Simulation summary

Formula; Symmetry; Case; Method; Calculated band gap [eV]
(110)-oriented tetragonal Hf3Co2Cu surface; P4/mmm; slab thickness = 8.9 Å; v2-sregTM; 0.00
orthorhombic Ti2Ta2Zn; Fmmm; -; r²SCAN+SOC; 0.00
(110)-oriented tetragonal PtAg surface; P4/nmm; slab thickness = 7.9 Å; HSE06 hybrid DFT; 0.00
TaNbPd; P4/nmm; (100) surface, 6.5 Å film; DFT (PBEsol); 0.00
Sc2PdSi2; P4/mbm; -; DFT (PBEsol); 0.00
(010)-oriented monoclinic YHOS surface; P21/m; slab thickness = 9.7 Å; HISS; 4.37
(010)-oriented anticotunnite Li2S surface; -; slab thickness = 5.6 Å; HISS; 4.42
MnCoGe; Pnma; (001) surface, 14.0 Å film; DFT (PBEsol); 0.00
BeCd3Te4; I-42m; -; WC; 1.04
KICl2; C2/c; (001) surface, 8.7 Å film; SG4; 2.59
(010)-oriented orthorhombic In2Te surface; Cmcm; slab thickness = 6.5 Å; r2SCAN meta-GGA; 0.00
monoclinic PtSe2Br2; C2/m; freestanding sheet, 1L nanosheet; rVV10; 0.78